{"formula": "tetragonal Bi₅Ca₃", "sg": "I4̄m2", "xc": "r2SCAN+rVV10", "d_NN(Ca–Bi) [angstrom]": 3.23}
{"formula": "hexagonal Zn₃Pt₂Ge₂", "sg": "P6₃/mmc", "xc": "DFT (r2SCAN)", "d_NN(Pt–Zn) [angstrom]": 2.43, "minimum Zn–Zn interatomic distance [angstrom]": 2.51, "d_NN(Pt–Ge) [angstrom]": 2.65}
{"formula": "triclinic Sn₂ScRbF₈", "sg": "P1̄", "xc": "DFT (r2SCAN)", "d_NN(Sc–F) [angstrom]": 2.00, "d_NN(Sn–F) [angstrom]": 2.04, "d_NN(Rb–F) [angstrom]": 2.80}
{"formula": "tetragonal Am₂GeMoO₈", "sg": "I4̄", "xc": "DFT (r2SCAN)", "d_NN(Ge–O) [angstrom]": 1.78, "d_NN(Mo–O) [angstrom]": 1.79, "d_NN(Am–O) [angstrom]": 2.42}
{"formula": "monoclinic ZrUNa₂N₄", "sg": "P2/m", "xc": "DFT (r2SCAN)", "d_NN(U–N) [angstrom]": 2.13, "d_NN(Zr–N) [angstrom]": 2.21, "d_NN(Na–N) [angstrom]": 2.55}
{"formula": "rhombohedral In₅Sr₂Ba₅", "sg": "R3̄m", "xc": "DFT (r2SCAN)", "d_NN(Sr–In) [angstrom]": 3.36, "d_NN(Ba–In) [angstrom]": 3.55}
{"formula": "tetragonal Au₂V₂Ta", "sg": "I4/mmm", "xc": "DFT (r2SCAN)", "d_NN(Ta–V) [angstrom]": 2.74, "d_NN(V–Au) [angstrom]": 2.75}
{"formula": "Cs6MoP4", "sg": "P63mc", "xc": "r2SCAN+rVV10", "d_NN(Mo–P) [angstrom]": 2.30, "d_NN(Cs–P) [angstrom]": 3.47}
{"formula": "hexagonal CuMg₃Y₃Ge₂", "sg": "P6̄2m", "xc": "DFT (r2SCAN)", "d_NN(Mg–Cu) [angstrom]": 2.76, "d_NN(Mg–Ge) [angstrom]": 2.80, "d_NN(Y–Cu) [angstrom]": 2.99}
{"formula": "Sr2Au5Ga2", "sg": "P4/mmm", "xc": "DFT (r2SCAN)", "d_NN(Au–Ga) [angstrom]": 2.57, "minimum Au–Au interatomic distance [angstrom]": 3.14, "d_NN(Sr–Au) [angstrom]": 3.14}
{"formula": "Rb2ThI2Cl4", "sg": "I4/mmm", "xc": "r2SCAN+rVV10", "d_NN(Th–Cl) [angstrom]": 2.66, "d_NN(Th–I) [angstrom]": 3.09, "d_NN(Rb–I) [angstrom]": 3.81}
{"formula": "BaRh2Zn3", "sg": "Cmcm", "xc": "DFT (r2SCAN)", "d_NN(Rh–Zn) [angstrom]": 2.52, "d_NN(Ba–Zn) [angstrom]": 3.19}
{"formula": "CoRh5Al4", "sg": "P4/mmm", "xc": "DFT (r2SCAN)", "d_NN(Rh–Al) [angstrom]": 2.53, "d_NN(Co–Rh) [angstrom]": 2.61}
{"formula": "tetragonal Ga₃ZnIr₄Ca₂", "sg": "P4̄m2", "xc": "DFT (r2SCAN)", "d_NN(Ir–Ga) [angstrom]": 2.45, "d_NN(Ir–Zn) [angstrom]": 2.49, "d_NN(Ca–Ga) [angstrom]": 3.20}
{"formula": "monoclinic Ga₂RhMg", "sg": "P2₁/c", "xc": "DFT (r2SCAN)", "d_NN(Rh–Ga) [angstrom]": 2.48, "d_NN(Mg–Rh) [angstrom]": 2.74}
{"formula": "trigonal BeS (beryllium sulfide)", "sg": "P3̄m1", "xc": "r2SCAN+rVV10", "d_NN(Be–S) [angstrom]": 2.08}